At the r²SCAN level, a configurationally random alloy of NiZn0.476Sc0.524Sb (F-43m, no. 216) shows an energy of mixing of 49.6 meV/atom, an interaction parameter Ω of 0.597 eV per shared site, a ρ_calc of 7.20 g/cm^3 and a volume in excess of the Vegard's law prediction of 1.2 %.
At the r2SCAN with HSE06 band edges level, Mg on Y's site in KBaYSi2O7 (P21/c) (remark: further charges may be stable) shows a luminescence band width at 300 K for capture of an electron by the defect with charge 0 of 0.83 eV.
According to r²SCAN, Cu1 S2 (Pnnm, no. 58) has a dNN(S–S) of 2.02 angstrom and a distance between the nearest copper and sulfur atoms of 2.44 angstrom.
According to r²SCAN, F6 Ni1 Rh1(0001) surface (R-3, no. 148) (top layer Ni, then 3 F and, on the other side, top layer 3 F, then Rh) has a surface energy γ̄ (mean of top and bottom surfaces) of 0.74 J/m2 and a half the trace of the mean surface stress tensor (tensile positive) of -1.7 N/m.
At the r2SCAN with HSE06 band edges level, a chlorine-on-oxygen substitution in Al2 Ca3 O6 (I4/mmm, no. 139) (Wyckoff 4e, x = 0, y = 0, z = 0.3) shows an ε(+1/0) − Ev of 3.08 eV, a donor ionization energy (+1/0) of 1.13 eV, an acceptor ionization energy (0/-1) of 3.59 eV and an Ec − ε(0/-1) of 0.62 eV.
According to r2SCAN with HSE06 band edges, an indium antisite on the phosphorus site in Ca3 In1 P3 (Pnma, no. 62) (4c position, (x, y, z) = (0.05, 0.25, 0.37)) has an ε(-1/-2) − Ev of 1.46 eV and an Ec − ε(-1/-2) of 0.22 eV.
According to DD-RSH-CAM, Li on Mg's site in MgZn3Se4 (P-43m) (remark: further charges may be stable) has an ε(+1/-1) − Ev of 0.65 eV and an Ec − ε(+1/-1) of 2.69 eV.
According to HSE, the (11-20) surface of Na3Ca3AlP4 (P63mc) (ending in Na (out of NaCaP) over CaP (out of NaCaP) and NaCaAlP2, from the bulk band edges) has a valence band maximum below the vacuum level of 2.85 eV.
At the r2SCAN with HSE06 band edges level, interstitial nitrogen in Al3 N4 Y1 (Cm, no. 8) shows a number of singly occupied orbitals in the +3 charge state of 0.00, a number of singly occupied orbitals in the +2 charge state of 1, a number of singly occupied orbitals in the +1 charge state of 0.00, a number of singly occupied orbitals in the 0 charge state of 1, a number of singly occupied orbitals in the -1 charge state of 0.00 and a number of singly occupied orbitals in the -3 charge state of 0.00.
According to r2SCAN+rVV10 with HSE06 band edges, an arsenic-on-tellurium substitution in Ba1 Te2 (I4/mcm, no. 140) (in the growth environment that most promotes this defect) has a formation energy at the VBM for charge state +1 of 1.60 eV, a formation energy at the VBM for charge state 0 of 1.33 eV and a formation energy at the VBM for charge state -1 of 1.64 eV.
At the r²SCAN level, As2 Cu1 Y1(100) surface (P4/nmm, no. 129) (top layer As2 Cu1 Y1, then As2 Cu1 Y1) shows a γ_surf of 1.20 J/m2.
According to r²SCAN, Al2 N1 Ti6(10-11) surface (P-3m1, no. 164) (top layer a half layer of Ti, then 2 Ti) has an electron work function of 3.68 eV.
At the r²SCAN level, F7 La1 Ti1(100) surface (P2_1/c, no. 14) (top layer F, then TiF4, from the bulk band edges) shows an electron affinity χ of 5.12 eV.
According to r²SCAN, interstitial oxygen paired with a tin-on-gallium substitution in β-Ga2O3 (C2/m, no. 12) (remark: Sn_Ga–O_i(+1) is lower with its parts further apart) has an Eb for (Sn(Ga)–O(i))^• formed from Sn(Ga)^• + O(i)^× (positive = bound) of -0.06 eV.
According to r²SCAN, argon hopping between interstitial positions in N4 Si3 (β-phase, neutral charge state) (remark: this method missed its lab check) has a diffusion barrier along [0 0 1] of 0.05 eV.
At the DD-RSH-CAM level, a sulfur vacancy defect in stannite Cu2ZnGeS4 shows an ε(0/-2) − Ev of 2.07 eV and an Ec − ε(0/-2) of 0.07 eV.